Task: estimate the LAK on r2SCAN geometries result for a Ga atom (bonded to 4 O; 3.82 Å from the defect) at an O vacancy holding one H (charge -1; as H on metal; the missing O was bonded to 1 In, 1 Ga and 2 Zn; nearest metals Zn at 1.7 Å, Ga at 2.0 Å, Zn at 2.3 Å, In at 2.5 Å and Zn at 3.2 Å) in low-density amorphous InGaZnO₄ (4.75 g/cm³) (remark: such values missed their lab check; a learned potential made the glass; it may ionize in a larger cell; metals trap two of the electrons, and in HSE06 such forms are almost never as stable as charge +1).
Answer: quadrupole coupling C_Q of ⁷¹Ga 18.4 MHz